With DFT (LDA), we obtain for the (110) surface of Na3Pb2 [C2/m] (5.1 Å film) a surface energy of 0.37 J/m2. Calculations on a (010)-oriented surface of NbW [Cmmm] (slab thickness = 6.7 Å) with PET-MAD-S 1.6 (machine-learned potential) yield a surface energy of 2.85 J/m2. Calculations on a (11-20)-oriented surface of AsP [R3m] (slab thickness = 9.1 Å) with revTPSS (remark: doubtful: it includes the strain energy of another functional's geometry) yield a surface energy of 0.48 J/m2. Calculations on a (110)-oriented surface of Ta2O5 [Cmmm] (slab thickness = 11.0 Å) with SCAN (remark: doubtful: it includes the strain energy of another functional's geometry) yield a surface energy of 0.71 J/m2. With DFT (PBEsol), we obtain for a (11-20)-oriented surface of AuAg [R-3m] (slab thickness = 4.3 Å) a surface energy of 1.20 J/m2. With MACE-MPA-0 (machine-learned potential), we obtain for a (100)-oriented surface of MgSn [Pmmn] (slab thickness = 10.6 Å) a surface energy of 0.51 J/m2. With MEAM (force field), we obtain for the (10-10) surface of FePd [P63/mmc] (6.9 Å film) a surface energy of 1.83 J/m2. With DFT (PBE), we obtain for a (001)-oriented surface of epsilon-FeSi-type NiSi (slab thickness = 4.5 Å) (remark: doubtful: it includes the strain energy of another functional's geometry) a surface energy of 0.90 J/m2. Calculations on a (100)-oriented surface of β-Ga2O3 (slab thickness = 11.9 Å) with DFT (PBE) (remark: doubtful: it includes the strain energy of another functional's geometry) yield a surface energy of 0.43 J/m2. Calculations on a (010)-oriented surface of GeSi2N4 [P21/m] (slab thickness = 6.0 Å) with DFT (PBE) yield a surface energy of 2.27 J/m2. Calculations on a (11-20)-oriented surface of Ga2NAs [R3m] (slab thickness = 7.3 Å) with DFT (PBE) yield a surface energy of 0.16 J/m2. With DFT (PBEsol), we obtain for the (010) surface of SrSO3 [P21/m] (15.7 Å film) a surface energy of 0.57 J/m2.